monoclinic Ca2Pd3Sb2 (space group C2/m); r2SCAN; rigidity modulus: 23.3 GPa; elastic modulus (E): 63.6 GPa; Poisson's ratio: 0.36; volumetric mass density: 7.01 g/cm3; bulk modulus under hydrostatic loading: 76.8 GPa; universal anisotropy index A^U: 1.2
Ca3CuAl3Sn2 (space group P-62m); r2SCAN; ΔEf: -0.46 eV/atom